* low-cristobalite SiO2(101) with 4.9 Si–CH3 per square nanometre, etch step (*O)3Si(CH3) + HF(g) → (*O)2SiF(CH3) + *OH (HF breaking the Si-O back bond), A_cell = 1.63 nm²: HSE06-D3(BJ)//r2SCAN+rVV10 with a CCSD(T) cluster correction (remark: not checked against measurements) ΔE_ads prior to reaction (< 0 when bound) -0.37 eV, ΔE (separated reactants → product) 0.64 eV